Formula, Case, Method, Remark, Isotropic HFCC of ²⁹Si [MHz], ²⁹Si anisotropic hyperfine parameter b (with A∥ = a + 2b) [MHz]
Si, "gallium on a lattice site next to gallium on a lattice site, charge -1, spin 1/2, about D3d symmetry, nucleus: Si with 4 Si at 2.35 to 2.36 Å, 3.75 Å from the atom with the most spin, mean of 6 alike", r2SCAN on HSE06 geometries, the isotropic part lacks core polarization, -21.0, -4.03